Relaxed structures from a DFT study of the C vacancy at the 30° Shockley partial in C (Fd-3m)

They can include metastable forms and reference structures, such as a clean host or a free molecule. Learned potentials proposed many of the starting structures, and made any amorphous part.

The defect in the dipole's cell (C575, charge -1, net moment 1 μB), relaxed in r2SCAN:
575
Lattice="13.4648 -12.3769 0.6472 12.7765 12.3769 -0.4994 0 0 10.0687" pbc="T T T"
C 7.855 5.921 -0.176
C 10.814 3.853 -0.056
C 16.625 4.379 -0.072
C 12.256 5.91 -0.054
C 16.612 5.911 -0.085
C 9.326 6.434 -0.111
C 18.056 6.429 -0.128
C 9.337 7.987 -0.095
C 9.403 1.783 -0.022
C 13.781 1.799 0.017
C 10.85 2.31 -0.015
C 15.218 2.318 -0.005
C 15.184 3.858 -0.041
C 12.268 4.368 -0.043
C 13.71 6.421 -0.05
C 13.717 7.962 -0.036
C 10.813 8.491 -0.045
C 15.168 8.47 -0.045
C 10.848 10.035 0.002
C 15.19 10.01 -0.01
C 12.323 10.547 0.029
C 8.117 -0.292 0.134
C 12.403 -0.261 0.089
C 9.509 0.238 0.078
C 13.838 0.256 0.073
C 8.142 -1.854 0.206
C 16.858 -1.783 0.181
C 18.382 -4.358 0.311
C 6.736 -3.942 0.311
C 6.734 -2.456 0.302
C 5.28 -4.431 0.374
C 19.854 -3.822 0.38
C 19.859 -2.245 0.363
C 3.849 -1.86 0.466
C 21.386 -1.748 0.577
C 3.882 -0.282 0.558
C 2.501 0.25 0.621
C 21.59 -0.242 0.744
C 2.626 1.815 0.74
C 25.868 -0.263 0.761
C 24.443 0.267 0.79
C 4.128 2.317 0.803
C 4.16 3.864 0.863
C 21.657 2.382 0.971
C 21.689 3.913 0.997
C 5.643 4.359 0.978
C 7.119 6.449 1.045
C 20.247 1.953 1.062
C 8.607 3.844 1.139
C 18.794 4.4 1.111
C 18.785 5.924 1.108
C 6.025 -0.437 1.201
C 7.183 1.745 1.155
C 8.639 2.296 1.188
C 17.39 2.331 1.21
C 13.005 3.854 1.226
C 17.358 3.87 1.175
C 10.07 4.367 1.179
C 14.452 4.369 1.216
C 10.06 5.915 1.167
C 14.438 5.907 1.205
C 11.525 6.426 1.198
C 15.886 6.42 1.185
C 11.534 7.971 1.214
C 15.888 7.953 1.193
C 12.998 8.481 1.232
C 14.588 -0.256 1.341
C 11.661 0.251 1.336
C 16.025 0.265 1.32
C 11.596 1.795 1.269
C 15.96 1.808 1.256
C 13.04 2.312 1.261
C 13.03 10.024 1.273
C 14.489 10.537 1.276
C 11.741 -10.543 1.378
C 13.201 -10.029 1.382
C 13.237 -8.486 1.426
C 14.7 -7.975 1.445
C 13.237 -3.858 1.443
C 13.205 -2.317 1.411
C 10.289 -1.815 1.419
C 14.65 -1.799 1.405
C 10.229 -0.272 1.362
C 18.914 -0.219 1.377
C 7.346 0.203 1.351
C 10.351 -7.956 1.464
C 10.356 -6.426 1.477
C 14.713 -6.43 1.465
C 11.802 -5.912 1.459
C 16.177 -5.918 1.498
C 11.79 -4.374 1.451
C 16.171 -4.369 1.489
C 8.887 -3.883 1.495
C 17.635 -3.846 1.531
C 8.862 -2.345 1.464
C 17.611 -2.296 1.487
C 6.008 -1.909 1.549
C 19.089 -1.724 1.527
C 19.117 -6.45 1.621
C 7.457 -5.939 1.558
C 7.451 -4.418 1.555
C 20.592 -4.359 1.687
C 4.557 -3.917 1.656
C 4.571 -2.394 1.67
C 22.071 -3.86 1.794
C 22.098 -2.31 1.847
C 4.736 0.213 1.792
C 23.594 -1.813 1.915
C 1.778 -0.271 1.86
C 0.358 0.258 1.894
C 23.684 -0.25 2.028
C 22.244 0.289 2.042
C 4.863 1.765 2.058
C 22.356 1.847 2.178
C 6.385 2.248 2.303
C 19.529 2.378 2.34
C 6.384 3.824 2.286
C 20.96 4.413 2.286
C 7.855 5.921 2.341
C 19.513 3.904 2.352
C 7.858 4.356 2.357
C 16.627 4.377 2.443
C 16.613 5.911 2.431
C 9.325 6.435 2.406
C 18.059 6.428 2.387
C 9.335 7.99 2.422
C 9.395 1.782 2.497
C 13.783 1.799 2.532
C 18.113 1.831 2.469
C 10.847 2.308 2.503
C 15.22 2.318 2.51
C 10.812 3.852 2.461
C 15.186 3.858 2.475
C 12.267 4.367 2.473
C 12.256 5.91 2.462
C 13.711 6.422 2.467
C 13.719 7.963 2.479
C 10.81 8.492 2.472
C 15.173 8.473 2.471
C 10.844 10.037 2.519
C 15.203 10.015 2.504
C 12.317 10.547 2.546
C 13.907 -10.551 2.626
C 12.409 -0.261 2.604
C 16.742 -0.242 2.607
C 9.47 0.24 2.608
C 13.843 0.256 2.586
C 18.162 0.282 2.561
C 11.03 -10.022 2.662
C 15.382 -10.036 2.652
C 11.063 -8.48 2.702
C 15.422 -8.493 2.704
C 12.516 -7.969 2.696
C 12.527 -6.428 2.713
C 9.628 -5.921 2.75
C 13.982 -5.915 2.718
C 9.618 -4.389 2.741
C 13.972 -4.373 2.711
C 11.058 -3.865 2.71
C 15.427 -3.857 2.725
C 11.027 -2.325 2.679
C 15.394 -2.314 2.689
C 8.119 -1.836 2.727
C 12.464 -1.805 2.657
C 16.843 -1.787 2.698
C 8.025 -0.301 2.661
C 16.898 -7.989 2.755
C 8.183 -6.444 2.792
C 16.91 -6.436 2.775
C 18.382 -5.924 2.842
C 18.38 -4.361 2.828
C 6.717 -3.901 2.832
C 6.702 -2.355 2.823
C 5.277 -4.422 2.89
C 19.853 -3.829 2.898
C 19.855 -2.259 2.88
C 3.884 -1.859 2.98
C 21.372 -1.773 3.099
C 3.987 -0.302 3.062
C 2.547 0.245 3.119
C 25.854 -0.262 3.278
C 21.5 -0.225 3.293
C 24.425 0.268 3.31
C 2.637 1.81 3.25
C 4.133 2.309 3.315
C 4.163 3.86 3.377
C 21.664 2.383 3.49
C 21.68 3.906 3.517
C 5.644 4.358 3.493
C 20.223 0.419 3.56
C 20.241 1.881 3.584
C 18.791 4.402 3.634
C 18.784 5.925 3.626
C 7.12 6.448 3.563
C 7.161 1.738 3.682
C 8.632 2.29 3.707
C 17.382 2.335 3.729
C 8.603 3.841 3.657
C 13.005 3.854 3.742
C 17.354 3.872 3.695
C 10.069 4.365 3.696
C 14.451 4.369 3.732
C 10.06 5.914 3.683
C 14.438 5.907 3.721
C 11.525 6.425 3.714
C 15.885 6.419 3.701
C 11.535 7.97 3.73
C 15.887 7.951 3.711
C 12.999 8.48 3.747
C 11.664 0.251 3.845
C 16.005 0.264 3.844
C 11.597 1.795 3.784
C 15.952 1.808 3.777
C 13.04 2.313 3.777
C 13.033 10.023 3.786
C 14.492 10.537 3.788
C 11.734 -10.543 3.896
C 13.197 -10.029 3.899
C 13.234 -8.486 3.944
C 13.202 -2.318 3.929
C 10.291 -1.816 3.93
C 14.644 -1.801 3.924
C 10.236 -0.271 3.869
C 14.577 -0.257 3.865
C 18.933 -0.217 3.853
C 7.271 0.201 3.936
C 10.347 -7.962 3.982
C 14.699 -7.975 3.962
C 10.352 -6.429 3.995
C 14.711 -6.43 3.982
C 11.8 -5.914 3.976
C 16.176 -5.918 4.015
C 11.789 -4.376 3.969
C 16.169 -4.37 4.007
C 8.887 -3.884 4.006
C 13.235 -3.86 3.96
C 17.633 -3.848 4.048
C 8.864 -2.346 3.975
C 17.604 -2.299 4.004
C 19.068 -1.751 4.039
C 19.117 -6.451 4.137
C 7.457 -5.94 4.066
C 7.451 -4.419 4.061
C 20.591 -4.361 4.206
C 4.553 -3.921 4.177
C 4.561 -2.401 4.205
C 5.983 -1.906 4.159
C 22.072 -3.861 4.315
C 22.097 -2.307 4.371
C 23.595 -1.813 4.435
C 1.79 -0.272 4.363
C 4.657 0.219 4.375
C 0.367 0.258 4.397
C 5.97 -0.434 4.522
C 23.687 -0.25 4.559
C 22.259 0.296 4.617
C 4.842 1.775 4.586
C 22.355 1.851 4.709
C 6.378 2.259 4.823
C 6.381 3.827 4.805
C 20.958 4.414 4.806
C 19.523 2.372 4.892
C 19.514 3.901 4.874
C 7.857 4.357 4.874
C 7.856 5.92 4.858
C 16.611 5.911 4.948
C 9.327 6.433 4.922
C 18.056 6.43 4.903
C 9.338 7.986 4.938
C 9.403 1.783 5.012
C 13.778 1.8 5.05
C 18.11 1.832 4.989
C 10.85 2.31 5.018
C 15.214 2.319 5.028
C 10.814 3.853 4.978
C 15.182 3.859 4.993
C 12.268 4.368 4.99
C 16.622 4.38 4.96
C 12.256 5.909 4.979
C 13.711 6.421 4.984
C 13.718 7.961 4.996
C 10.815 8.489 4.987
C 15.169 8.47 4.988
C 10.852 10.032 5.034
C 15.191 10.01 5.023
C 13.912 -10.551 5.138
C 12.4 -0.262 5.123
C 16.753 -0.245 5.118
C 9.509 0.238 5.112
C 13.833 0.256 5.106
C 18.178 0.287 5.083
C 12.327 10.546 5.06
C 11.032 -10.02 5.184
C 15.386 -10.038 5.166
C 11.063 -8.48 5.221
C 15.423 -8.494 5.219
C 12.517 -7.969 5.213
C 12.526 -6.428 5.23
C 13.982 -5.915 5.235
C 13.971 -4.373 5.229
C 11.056 -3.865 5.227
C 15.426 -3.858 5.243
C 11.024 -2.325 5.196
C 15.392 -2.315 5.206
C 8.142 -1.854 5.24
C 12.46 -1.805 5.175
C 16.84 -1.789 5.215
C 8.117 -0.292 5.168
C 16.899 -7.99 5.27
C 8.181 -6.438 5.309
C 16.911 -6.437 5.291
C 9.626 -5.92 5.267
C 9.615 -4.387 5.258
C 18.38 -4.361 5.346
C 6.736 -3.942 5.344
C 6.734 -2.456 5.335
C 18.382 -5.925 5.36
C 5.28 -4.431 5.406
C 19.853 -3.829 5.417
C 19.849 -2.255 5.403
C 3.85 -1.86 5.499
C 21.373 -1.768 5.632
C 3.883 -0.282 5.59
C 2.502 0.25 5.652
C 25.877 -0.263 5.788
C 24.459 0.266 5.821
C 2.627 1.815 5.773
C 4.128 2.317 5.837
C 21.507 -0.215 5.892
C 4.16 3.863 5.897
C 21.667 2.388 6.022
C 21.681 3.911 6.039
C 5.643 4.359 6.012
C 18.786 4.417 6.148
C 18.781 5.934 6.142
C 7.121 6.447 6.08
C 6.025 -0.436 6.234
C 7.183 1.745 6.189
C 20.227 1.909 6.152
C 8.639 2.295 6.222
C 17.374 2.341 6.248
C 8.607 3.844 6.173
C 17.35 3.879 6.21
C 10.071 4.366 6.213
C 10.062 5.914 6.201
C 14.438 5.908 6.239
C 11.526 6.425 6.232
C 15.885 6.421 6.219
C 11.537 7.969 6.248
C 15.888 7.954 6.227
C 11.595 1.795 6.304
C 15.949 1.811 6.293
C 13.039 2.313 6.296
C 13.004 3.854 6.26
C 14.45 4.37 6.251
C 13 8.48 6.265
C 13.035 10.023 6.306
C 14.492 10.537 6.309
C 11.748 -10.542 6.411
C 13.205 -10.028 6.415
C 13.202 -2.318 6.446
C 14.644 -1.8 6.441
C 10.229 -0.271 6.397
C 14.577 -0.256 6.378
C 18.887 -0.208 6.372
C 7.346 0.203 6.385
C 11.66 0.252 6.371
C 16.004 0.265 6.357
C 13.238 -8.485 6.46
C 10.35 -7.959 6.501
C 14.701 -7.975 6.479
C 10.353 -6.427 6.512
C 14.713 -6.43 6.499
C 11.801 -5.913 6.493
C 16.177 -5.919 6.532
C 11.789 -4.375 6.486
C 16.168 -4.371 6.524
C 8.887 -3.882 6.529
C 13.235 -3.859 6.477
C 8.862 -2.345 6.498
C 17.6 -2.301 6.522
C 10.289 -1.815 6.453
C 20.214 0.434 6.494
C 7.456 -5.935 6.592
C 7.45 -4.416 6.589
C 17.632 -3.849 6.566
C 6.008 -1.909 6.583
C 19.057 -1.751 6.557
C 19.118 -6.451 6.655
C 20.595 -4.364 6.722
C 4.556 -3.916 6.689
C 4.571 -2.393 6.704
C 22.079 -3.868 6.83
C 4.736 0.213 6.826
C 22.111 -2.321 6.885
C 23.614 -1.82 6.947
C 1.785 -0.271 6.891
C 0.369 0.258 6.925
C 23.744 -0.255 7.06
C 22.36 0.276 7.119
C 4.863 1.765 7.092
C 22.391 1.855 7.222
C 6.385 2.248 7.338
C 6.384 3.824 7.321
C 20.96 4.425 7.323
C 19.508 2.451 7.401
C 19.503 3.939 7.389
C 7.858 4.356 7.391
C 7.856 5.92 7.376
C 9.328 6.432 7.44
C 18.056 6.436 7.422
C 9.395 1.782 7.532
C 18.1 1.849 7.505
C 10.847 2.308 7.538
C 15.217 2.32 7.547
C 10.812 3.852 7.496
C 15.184 3.86 7.511
C 12.267 4.367 7.508
C 16.623 4.381 7.479
C 12.256 5.91 7.497
C 16.611 5.914 7.466
C 13.711 6.422 7.502
C 9.34 7.984 7.457
C 13.72 7.963 7.514
C 10.815 8.488 7.506
C 15.174 8.473 7.505
C 15.204 10.015 7.539
C 12.408 -0.261 7.641
C 16.736 -0.242 7.641
C 9.47 0.24 7.642
C 13.841 0.257 7.624
C 18.131 0.288 7.593
C 13.781 1.8 7.568
C 10.854 10.031 7.553
C 12.327 10.545 7.579
C 13.914 -10.55 7.659
C 11.049 -10.015 7.698
C 15.385 -10.036 7.686
C 11.071 -8.475 7.737
C 15.423 -8.492 7.738
C 12.521 -7.966 7.73
C 12.529 -6.426 7.747
C 13.973 -4.372 7.746
C 11.058 -3.864 7.745
C 11.027 -2.325 7.714
C 15.393 -2.314 7.724
C 12.463 -1.804 7.693
C 16.84 -1.787 7.735
C 8.025 -0.301 7.696
C 16.899 -7.988 7.789
C 8.184 -6.436 7.826
C 16.911 -6.436 7.809
C 9.629 -5.917 7.784
C 13.983 -5.914 7.753
C 9.618 -4.386 7.775
C 15.427 -3.857 7.76
C 8.119 -1.835 7.762
C 18.383 -5.924 7.877
C 5.276 -4.418 7.925
C 18.382 -4.36 7.863
C 6.716 -3.898 7.866
C 19.859 -3.831 7.931
C 6.701 -2.353 7.857
C 19.863 -2.261 7.914
C 3.884 -1.859 8.015
C 21.403 -1.779 8.134
C 3.988 -0.302 8.097
C 2.549 0.246 8.154
C 20.283 0.43 8.22
C 25.877 -0.262 8.312
C 21.601 -0.223 8.334
C 24.466 0.267 8.342
C 2.638 1.81 8.285
C 4.133 2.309 8.35
C 4.163 3.861 8.412
C 21.683 2.394 8.519
C 21.689 3.915 8.549
C 5.644 4.358 8.528
C 20.262 1.904 8.574
C 7.121 6.448 8.597
C 7.161 1.738 8.716
C 8.632 2.29 8.742
C 8.603 3.841 8.692
C 17.354 3.878 8.731
C 10.069 4.364 8.731
C 18.787 4.421 8.668
C 10.061 5.914 8.719
C 18.781 5.936 8.662
C 11.526 6.425 8.75
C 15.884 6.42 8.738
C 15.886 7.952 8.747
C 18.99 -0.202 8.826
C 11.597 1.795 8.819
C 15.955 1.81 8.814
C 13.04 2.313 8.813
C 17.383 2.338 8.77
C 13.005 3.854 8.778
C 14.451 4.369 8.768
C 14.438 5.907 8.757
C 11.536 7.97 8.766
C 13 8.48 8.783
C 13.034 10.023 8.822
C 14.493 10.537 8.824
C 11.751 -10.541 8.93
C 13.205 -10.026 8.934
C 10.236 -0.27 8.904
C 14.584 -0.256 8.903
C 11.664 0.252 8.881
C 16.016 0.266 8.883
C 13.239 -8.483 8.978
C 10.353 -7.956 9.016
C 14.702 -7.973 8.997
C 10.356 -6.425 9.029
C 14.714 -6.428 9.017
C 11.802 -5.911 9.011
C 16.178 -5.916 9.05
C 11.79 -4.374 9.003
C 16.172 -4.367 9.041
C 8.888 -3.882 9.04
C 13.237 -3.858 8.995
C 8.864 -2.345 9.01
C 13.204 -2.317 8.964
C 17.614 -2.291 9.036
C 10.291 -1.815 8.965
C 14.648 -1.799 8.96
C 7.27 0.201 8.97
C 7.457 -5.934 9.101
C 7.451 -4.416 9.095
C 17.638 -3.843 9.082
C 19.088 -1.74 9.066
C 19.118 -6.451 9.172
C 20.594 -4.36 9.24
C 4.552 -3.92 9.213
C 4.561 -2.4 9.241
C 5.983 -1.906 9.194
C 22.077 -3.865 9.347
C 22.109 -2.319 9.401
C 1.791 -0.272 9.402
C 4.657 0.219 9.41
C 0.371 0.258 9.436
C 23.607 -1.814 9.464
C 5.969 -0.434 9.558
C 23.721 -0.249 9.573
C 22.295 0.286 9.625
C 4.842 1.775 9.621
C 22.367 1.852 9.736
C 6.381 3.828 9.839
C 20.963 4.418 9.836
C 6.378 2.259 9.858
C 19.547 2.361 9.908
C 19.52 3.905 9.889
C 7.857 4.357 9.909
C 18.136 1.83 10.019
C 16.795 -0.242 10.149
C 18.271 0.299 10.124
C 13.914 -10.551 10.175
C 11.037 -10.018 10.215
C 15.386 -10.037 10.202
C 12.519 -7.967 10.247
C 11.025 -2.324 10.231
C 15.4 -2.31 10.24
C 12.462 -1.804 10.21
C 11.068 -8.477 10.254
C 15.424 -8.493 10.254
C 16.899 -7.99 10.305
C 8.183 -6.435 10.342
C 12.529 -6.426 10.264
C 16.912 -6.436 10.326
C 9.628 -5.917 10.301
C 13.984 -5.913 10.27
C 9.616 -4.385 10.293
C 13.974 -4.371 10.263
C 11.057 -3.864 10.262
C 15.431 -3.854 10.277
C 18.383 -5.923 10.394
